Simulation summary

r2SCAN+rVV10 predicts that NaCdInCl6 (P-31c) has a Cl quadrupolar coupling magnitude of 21.3 MHz and a highest Cl NQR frequency of 11.5 MHz.
r2SCAN+U gives K2InPuCl6 (P21/c) an In quadrupolar coupling magnitude of 31.3 MHz and a highest In NQR frequency of 5.05 MHz.